According to r2SCAN, Nb$_{3}$U (P2$_{1}$/m) has an E$_{form}$ of 0.0 eV atom⁻¹.